At the vdW-DF2 level, Ni2AgCuIn8 (space group P422) shows a formation energy of 0.1 eV per atom.
At the DFT-PBEsol level, W2Rh4CuNi (space group P4/nmm) shows a formation energy of -0.2 eV per atom.
According to WC, Ba2CdB2O6 (space group R-3m) has a formation energy of -2.5 eV per atom.
According to r2SCAN+D3(BJ), PbH3F (space group Pnma) has a formation energy of -0.3 eV per atom.
According to DFT-r2SCAN, NiAs-type CrTe has a formation energy of -0.4 eV per atom.
According to DFT-PBEsol, Cu4Rh2NiAl7 (space group C2/m) has a formation energy of -0.5 eV per atom.
At the PBEsol+D3(BJ) level, C6H6S6 (space group P2_1/c) (remark: doubtful: it includes the strain energy of another functional's geometry) shows a formation energy of 0.1 eV per atom.
At the DFT-PBEsol level, Rh2Ni7 (space group Fmmm) shows a formation energy of 0.0 eV per atom.
According to DFT (LDA), PdTeSe (space group Pmn21) has a formation energy of -0.3 eV per atom.
At the r2SCAN+SOC level, ordered YTi0.5Hf1.5Ir3 (space group Immm) shows a formation energy of -0.9 eV per atom.
At the DFT-PBEsol level, Al4PSb3 (space group R3m) shows a formation energy of -0.2 eV per atom.
At the DFT-PBEsol level, Sc5Pt4Si (space group P4/mmm) shows a formation energy of -1.1 eV per atom.